Formula & Symmetry & Case & Theory & Remark & net magnetic moment μ [μB per atom] & measured \\
\hline
GdScIr4 & F-43m & - & PBEsol & - & 1.17 & - \\
Fe7Si4 & #187 & - & r2SCAN & - & 1.35 & - \\
CoHfSi2W & #119 & (001)-plane biaxial strain: +3% & PBEsol & - & 0.12 & - \\
Bi2CrIrO6 & P4mm & - & r²SCAN+rVV10 & - & 0.30 & - \\
NbO8Ru2V & #6 & - & r2SCAN & - & 0.11 & - \\
AgCsMnO3 & #63 & - & r2SCAN & - & 0.50 & - \\
MnNi2Sb & #123 & P4/mmm ordering, 33% unlike pairs & PBEsol & - & 0.97 & MnNi2Sb (Fm-3m): saturation moment per atom = 0.825 μB \\
TaCo2 & Fd-3m & - & PBEsol & - & 0.19 & - \\
AlO6V3 & #146 & under uniaxial strain of +1.2% in the [0001] direction & PBE & - & 0.60 & - \\
Co3SiW2 & #194 & - & PBE & - & 0.00 & - \\
BFeNi & #46 & under an applied pressure of 4 GPa & PBEsol & - & 0.68 & - \\
FeHO2 & #62 & - & PBEsol & - & 0.25 & - \\
As2Cl2SnV & #10 & under an applied pressure of 0.5 GPa & LDA & - & 0.08 & - \\
LiMn2O3 & #15 & - & PBEsol & not the ground state & 1.33 & - \\
Mg2Co3Ga9 & Cmcm & - & PBE & - & 0.00 & - \\
Mn2NiSe4 & #227 & - & LDA & - & 0.75 & - \\